First-principles data

Compound & Symmetry & Functional & Result \\
\hline
RbInO$_2$ & R$\bar{3}$m & a calculation of effective masses (r²SCAN on HSE06's structure, without spin-orbit coupling) & smallest principal effective mass of holes 2.18 m₀; maximum eigenvalue of the hole effective-mass tensor 3.28 m₀; energy separation between the highest and second-highest valence bands at the VBM k-point 0.06 eV; closest approach in energy of the next band to the lowest conduction band in the vicinity of the CBM 2.83 eV; closest approach in energy of the top valence band to the next lower band around the VBM 0.01 eV \\
scandium oxybromide (ScOBr) & C2/m & r²SCAN+D4 & smallest principal effective mass of holes 0.52 m₀; maximum eigenvalue of the hole effective-mass tensor 18.62 m₀; energy separation between the highest and second-highest valence bands at the VBM k-point 0.10 eV; mean valence-band hole mass parallel to the layers 1.00 m₀ \\